When the (001) surface of Ti2Sn in Cmcm (8.9 Å film) is calculated with BEEF-vdW, the electronic DOS in a window of about ±0.2 eV centered on the Fermi energy is 1.528 states/eV per atom.

When the (110) intermetallic MgScAu₂ surface in Fm3̄m, No. 225 (9.3-Å-thick slab) is calculated with HSE12s, the electronic DOS in a window of about ±0.2 eV centered on the Fermi energy is 0.458 states/eV per atom.

We ran vdW-DF2 on intermetallic AgCuNiSn in P2₁/m, No. 11 and found that its electronic DOS in a window of about ±0.2 eV centered on the Fermi energy is 0.398 states/eV per atom.

When a thin (0001)-oriented layer of intermetallic Fe₇Ni₂ (approx. thickness: 7 Å, orientation: {111} (parent cubic basis), substitution: Ru for outermost Fe) is calculated with DFT-PBEsol, the electronic DOS in a window of about ±0.2 eV centered on the Fermi energy is 1.800 states/eV per atom, the spin polarisation of the electronic states near the Fermi level is 0.16 % and the maximum site-projected spin moment is 2.394 μ_B.